DFT results

α-NaAlO2 in R-3m | r2SCAN | root-mean-square displacement of Na along one axis at 0 K 0.056 angstrom | root-mean-square displacement of Al along one axis at 0 K 0.042 angstrom | root-mean-square displacement of O along one axis at 0 K 0.049 angstrom